First-principles data

[r2SCAN] Zr9O10 in Amm2: density ρ = 6.87 g cm⁻³, atomization energy per atom = 7.19 eV/atom
[r2SCAN] Mg3Zn2In5N5S5 in Pmc21: density ρ = 4.63 g cm⁻³, formation energy with respect to competing phases = 50 meV atom⁻¹, atomization energy per atom = 3.64 eV/atom
[r2SCAN] Mo2LuSiC in Cmcm: density ρ = 8.67 g cm⁻³, formation energy with respect to competing phases = 85 meV atom⁻¹, atomization energy per atom = 6.02 eV/atom, electronic DOS g(E_F) = 0.48 per eV per atom
[PBEsol] Cr5B6 in Cmmm: density ρ = 6.20 g cm⁻³, formation energy with respect to competing phases = 16 meV atom⁻¹, electronic DOS g(E_F) = 0.63 per eV per atom
[r2SCAN] W4K3O12 in Im-3m: density ρ = 7.36 g cm⁻³, formation energy with respect to competing phases = 10 meV atom⁻¹, atomization energy per atom = 5.95 eV/atom, electronic DOS g(E_F) = 0.18 per eV per atom
[r2SCAN] V2B in I4/mcm: density ρ = 6.00 g cm⁻³, formation energy with respect to competing phases = 55 meV atom⁻¹, atomization energy per atom = 5.79 eV/atom, electronic DOS g(E_F) = 0.58 per eV per atom
[r2SCAN+rVV10] Y5C2Te3 in P63/mmc: density ρ = 6.01 g cm⁻³, formation energy with respect to competing phases = 23 meV atom⁻¹, atomization energy per atom = 5.65 eV/atom, electronic DOS g(E_F) = 0.32 per eV per atom
[r2SCAN] Mo2Ti3Sc5B14C3 in P3m1: density ρ = 4.75 g cm⁻³, formation energy with respect to competing phases = 78 meV atom⁻¹, atomization energy per atom = 6.57 eV/atom, electronic DOS g(E_F) = 0.27 per eV per atom
[r2SCAN] Zn8TeSe2S5 in P1: density ρ = 4.71 g cm⁻³, formation energy with respect to competing phases = 27 meV atom⁻¹, atomization energy per atom = 2.99 eV/atom
[r2SCAN+rVV10] TeO3 in Fd-3m: density ρ = 4.66 g cm⁻³, atomization energy per atom = 3.71 eV/atom; vs lab value: TeO3 (α): density = 5.08 g/cm³
[r2SCAN] LiC6 in P6/mmm: density ρ = 2.22 g cm⁻³, formation energy with respect to competing phases = 2 meV atom⁻¹, atomization energy per atom = 6.78 eV/atom, electronic DOS g(E_F) = 0.16 per eV per atom
[r2SCAN+rVV10] La3S4Br in Pnma: density ρ = 5.02 g cm⁻³, formation energy with respect to competing phases = 34 meV atom⁻¹, atomization energy per atom = 5.78 eV/atom
[r2SCAN+rVV10] Al2Si3C4O in Cmc2_1: density ρ = 3.17 g cm⁻³, formation energy with respect to competing phases = 56 meV atom⁻¹, atomization energy per atom = 6.31 eV/atom
[r2SCAN] WNiP in P-62m: density ρ = 12.45 g cm⁻³, formation energy with respect to competing phases = 52 meV atom⁻¹, atomization energy per atom = 5.69 eV/atom, electronic DOS g(E_F) = 0.80 per eV per atom
[r2SCAN] RuFeDySiC in Amm2: density ρ = 8.38 g cm⁻³, formation energy with respect to competing phases = 39 meV atom⁻¹, electronic DOS g(E_F) = 0.33 per eV per atom
[r2SCAN] ScRe2 in P63/mmc: density ρ = 13.48 g cm⁻³, atomization energy per atom = 6.75 eV/atom, electronic DOS g(E_F) = 0.658 per eV per atom